β-Ga$_{2}$O$_{3}$:Mn (C2/m) with [Mn] = 3.2×10²¹ cm⁻³ (8.33% of the Ga sites), periodic neutral impurity centers of C$_{1h}$ symmetry, 6 O in the first coordination shell, pristine r2SCAN lattice vectors, non-SOC calculation / TASK on r2SCAN geometries (remark: not checked against measurements; another form is close in energy, and other methods may prefer it) / majority-spin Mn d level centre in the valence band, measured from the valence-band maximum: -0.20 eV / bottom of the majority-spin Mn d level in the valence band (above the valence band edge): -0.91 eV / top of the majority-spin manganese d level in the valence band, referenced to the valence band top: 0.13 eV / occupation of the majority-spin Mn d level in the valence band: 100 % / share on Mn of the majority-spin Mn d level in the valence band: 31 %